DFT (r2SCAN) gives Pd4ZnIn3 (space group #123) a Pd 4d contribution to N(EF) in states per eV per Pd atom of 0.22, a Zn 3d contribution to N(EF) in states per eV per Zn atom of 0.008, an In 5s contribution to N(EF) in states per eV per In atom of 0.087 and an In 5p contribution to N(EF) in states per eV per In atom of 0.32. DFT (r2SCAN) predicts that Mg3PdPt2 (space group #65) has an interband part of Im ε(ω) at a photon energy of 0.5 eV of 50, an interband part of Im ε(ω) at a photon energy of 0.75 eV of 33, an interband part of Im ε(ω) at a photon energy of 1 eV of 28, an interband part of Im ε(ω) at a photon energy of 1.25 eV of 24, an interband part of Im ε(ω) at a photon energy of 1.5 eV of 20 and an interband part of Im ε(ω) at a photon energy of 2 eV of 13.